Computed values

| Compound | Functional | Remark | Rate per path of hopping in the easiest direction (25 °C) [s⁻¹] | Rate per path of hopping in the easiest direction (100 °C) [s⁻¹] | Rate per path of hopping in the easiest direction (250 °C) [s⁻¹] | Rate per path of hopping in the easiest direction (400 °C) [s⁻¹] |
|---|---|---|---|---|---|---|
| a single Ta adatom on Cu(100) under 1.5% of biaxial tension | transition-state theory on RPBE with r2SCAN+rVV10's prefactor | not checked against measurements; functionals disagree on its spin | 4.0 | 910 | 450000 | 1.4e+07 |